KScSn2O6 (Pmm2)
functional: LAK
remark: doubtful
mh* (harmonic average over directions): 3.148 m₀